Simulation summary

Formula, Space group, System, Theory, Remark, Effective mass of electrons [m0], experimental value
senarmontite (antimony trioxide), -, (001)-plane biaxial strain: +1%, r²SCAN+D4, -, 0.58, -
Ga2PAs, Pmn21, -2% biaxial strain in the (001) plane, GGA-PBEsol, "doubtful: the k-points may have missed a band edge, or a crossing of bands", 0.07, -
SbFeO3, "P4mm, no. 99", -, rev-vdW-DF2, -, 1.89, -
GeSnI4, -, "2D slab, strained -1.5% along both in-plane axes", PBEsol+D3, -, 0.26, -
orthorhombic tridymite (SiO2), C2221, +3% uniaxial strain along [010], revPBE, -, 0.56, "SiO2 (amorphous): electron mass 0.5 m_e (film, tunnelling effective mass, thermally grown thin oxide, Fowler-Nordheim tunnelling)"
YScGaN3, "P3m1, no. 156", uniaxially strained by -1% along [11-20], revPBE, doubtful, 0.34, -
Li5PS4Cl2, "Amm2, no. 38", uniaxially strained by -0.75% along [010], DFT-LDA, -, 1.18, -
YTaN2F2, "P-4m2, no. 115", -, rSCAN, -, 0.76, -
Cd3Hg3Be5ZnS12, "P31m, no. 157", (0001)-plane biaxial strain: -4.5%, GLLB-SC, -, 0.21, -
BaCl2 (barium chloride), "Pnma, no. 62", (100)-plane biaxial strain: -2.25%, PBEsol+D3(BJ), -, 0.63, -
W4Se7Te, "P3m1, no. 156", (0001)-plane biaxial strain: -3%, GFN1-xTB (tight binding), -, 0.43, -
YGaS3, "R3c, no. 161", P = 0.5 GPa, GGA-PBE, -, 0.50, -
SnWO5, Pm, "+2.25% biaxial strain in the (010) plane, other dimensions held", GGA-PBE, -, 0.40, -
vacancy-ordered double perovskite cesium hexachlorostannate, -, "[001] axis strained by +2.4%, remaining dimensions unchanged", DFT-LDA, -, 0.45, -
Mg2Zn2Se3Te, Pm, -, GGA-PBEsol, -, 0.13, -
MoSeS, C2/m, -2% biaxial strain in the (100) plane, GFN1-xTB (tight binding), doubtful: it relaxed to a cell whose proportions differ from the given one's by over 8%, 1.04, -